First-principles data

r²SCAN on HSE06 geometries run on Si, B_Si-Pt_Si complex, charge 0, spin 1/2, about C3v symmetry, nucleus: Si with 4 Si at 2.36 to 2.37 Å, 5.77 Å from the atom with the most spin, mean of 3 alike finished: net spin on the atom (in its Voronoi cell) = 0.011 electrons